Q: What does LC-ωPBE-D3(BJ)/SMD//B3LYP-D4 give for Ge-Si bond breaking by HF(aq) in SiGe modeled as a Ge(SiH3)(OH)2-SiH3 cluster (etchant 1 mol dm⁻³, 1 additional explicit solvent water, direct route with no adduct) (remark: this method missed its lab check; the change with temperature is unreliable; ωB97M-V's barriers for Ge and SiGe are far above those from measured etch rates)?
A: The log10 of the Eyring rate per bond in s⁻¹ (80 °C, 1 mol/L of etchant) is -17.7.

Q: What does harmonic transition-state theory on r2SCAN+rVV10//rev-vdW-DF2 give for the reaction MoO2(acac)2* → MoO(acac)2* + O* on Mo(110) precovered with 4.6 O per nm² (1.75 nm² cell, acac: acetylacetonate) (remark: the same calculation in rev-vdW-DF2 missed its lab check on clean surfaces' barriers; the barrier may be too high, as the path starts above the reactants' lowest state; the saddle has no imaginary mode on a rigid slab; may be too fast, as any rise to the separated fragments isn't counted)?
A: The log10 of the forward rate constant in s⁻¹ (200 °C) is 6.9, the log10 of the forward rate constant in s⁻¹ (300 °C) is 8.0, the log10 of the forward rate constant in s⁻¹ (400 °C) is 8.8 and the log10 of the reaction probability per collision from the gas (300 °C, if the layer doesn't block it) is 0.0.

Q: What does HSE give for Re on Ti's site in tetragonal SrTiO3 (I4/mcm) (charge +2, spin 1/2, about C1 symmetry, nucleus: Ti with 6 O at 1.89 to 2.01 Å, 3.95 Å from the atom with the most spin) (remark: some of the distortion may be the host's own)?
A: The net spin on the atom (in its Voronoi cell) is 0.010 electrons and the net d spin on the atom (in its PAW sphere) is 0.010 electrons.

Task: estimate the DD-r2SCAN result for an Au_Si center in 3C-SiC (spin magnetic moments of 3 and 2 μB in charge states 0 and -1, respectively) (remark: the spin is unsure; such values missed their lab check).
Answer: emission width at 0 K (electron capture at charge 0) 0.28 eV and emission width at 0 K (hole capture at charge -1) 0.30 eV

Task: estimate the r²SCAN result for W at the Σ19 (331)[1-10] symmetric-tilt GB of fcc Cu (on Cu sites, solute coverage 0.9 atoms/nm²).
Answer: shortest W-Cu distance 2.56 Å, Bader charge of the W solute 0.58 e and expansion normal to the boundary, relative to the clean one 0.02 Å

Task: estimate the r²SCAN result for Pb at the Cu(111)/β-Si3N4(0001) coincidence interface (substitutional at the most loosely packed Cu site, 0.50 nm² per solute, 9:1 supercell matching, rotation 0°, in-plane strain in Si3N4 of -0.3% and -0.3%) (remark: not checked against measurements; an idealized interface, with no sites tried inside the Si3N4).
Answer: segregation energy from a substitutional site in bulk Cu (negative if bound) -0.82 eV

Task: estimate the PBE0-D3(BJ)/SMD//B3LYP-D4 with no outer waters result for the aqueous equilibrium [WO4]²⁻ + C2H5NO2 ⇌ [WO3(C2H3NO2)]²⁻ + H2O (ligand, in any protonation state: acetohydroxamate) (remark: not checked against measurements, and ωB97M-V/SMD's mean absolute error on binding constants is 9.3 log units).
Answer: log10 of the equilibrium constant at 25 °C 0.8

Q: What does ωB97M-V//ωB97X-D3(BJ) give for the reactant complex of the gas-phase ligand exchange Ru(C2H5)Cp(CO)2 + Al(CH3)3 → Ru(C2H5)(CH3)(CO)2 + Al(CH3)2Cp (singlet) (remark: not checked against measurements)?
A: The enthalpy at 298 K relative to the separated reactants is -36.3 kJ/mol.